Compound, Space group, System, Method, Surface formation energy [J/m²]
ordered Hg₀.₇₅Zn₀.₂₅S, "Cm, no. 8", "(010) facet, 8.1-Å-thick slab", PBEsol, 0.26